Simulation summary

Formula & expt. & Method & Crystal density [g/cm³] & Energy above the lowest-energy combination of other phases [meV atom⁻¹] & E$_{coh}$ [eV/atom] \\
\hline
olivine-type Mn$_{2}$GeSe$_{4}$ & Mn2GeSe4 (orthorhombic): density = 5.062 g/cm³ (X-ray density from lattice parameters) & DFT-r2SCAN & 5.04 & 6 & 3.59 \\